DFT results

We ran r2SCAN meta-GGA on a neutral hafnium interstitial (Hf_i) in ordered Hf0.8Zr0.2C (space group C2/m) (30-atom host supercell) and found that its maximum host-atom displacement is 0.499 Å.
We ran HSE06@PBE on ordered Ga0.5Al0.5P (11-20) (space group P3m1) (5.8 Å thick film) and found that its CBM depth below vacuum is 4.28 eV.
When TiTa4VC4 (space group C2/m) is calculated with DFT (PBE) (remark: doubtful: it includes the strain energy of another functional's geometry), the formation energy per atom is -0.69 eV atom⁻¹.
We ran AM05 on the (100) surface of CdHg4Se5 (space group I-4m2) (8.9 Å film) and found that its ionization energy is 5.49 eV.
We ran r2SCAN meta-GGA on zinc replacing manganese (Zn_Mn) in NaMnO2 (space group P2/c) (1 out of 8) and found that its total magnetic moment per cell is 3 Bohr magnetons and its largest atomic spin magnetic moment is 3.226 Bohr magnetons.
We ran r2SCAN meta-GGA on vanadium replacing tungsten (site 2 of 3) in TiW3Al2C2 (space group P3m1) (1 out of 12) and found that its density of states within about 0.4 eV of the Fermi energy is 0.431 states/eV per atom.
We ran DFT-LDA on a neutral niobium vacancy (V_Nb) in Ta2NbC3 (space group P-3m1) (24-atom host supercell) and found that its density of states within about 0.4 eV of the Fermi energy is 0.278 states/eV per atom.
When a sheet of HfTe2 (space group P-3m1) (1 layer) is calculated with DFT (PBEsol), the density of states within about 0.2 eV of the Fermi energy is 0.289 states/eV per atom.
When Ga2AlSb3 (11-20) (space group P3m1) (8.8 Å thick film) is calculated with DFT (PBEsol) (remark: doubtful: it includes the strain energy of another functional's geometry), the surface energy per unit area is 0.59 J/m².
We ran r2SCAN meta-GGA on In2AlGaO6 (space group R3) (remark: doubtful) and found that its hole conductivity effective mass (directional harmonic mean) is 1.714 m0.
We ran r²SCAN+D3(BJ) on iron replacing molybdenum (Fe_Mo) (site 1 of 2) in ordered W0.25Mo0.75S2 (space group Imm2) (1 out of 6) and found that its ΔE_sub is 3.28 eV.
We ran HSEsol on Pb2ZrTiO6 (space group Imm2) and found that its calculated maximum bandgap in the neighbourhood of the Fermi energy is 3.644 eV and its calculated gap between the highest occupied and lowest unoccupied levels is 3.644 eV.